RPA+rSE@PBEsol//r2SCAN+rVV10 predicts that aniline adsorbed on bare α-quartz SiO2(0001), closed by siloxane bridges (coverage 0.70 per nm², intact) (remark: not checked against measurements) has an adsorption energy (negative if bound) of -0.45 eV.